Computed values

Task: estimate the PET-OMat-S (machine-learned potential) result for VCr2Mn in I4/mmm (remark: without LO-TO splitting).
Answer: highest phonon wavenumber at q = 0 (without LO–TO splitting) 343 cm⁻¹